{"formula": "monoclinic InGaB₄As₆", "sg": "Cm", "xc": "WC", "calculated band gap E_g [eV]": 0.24}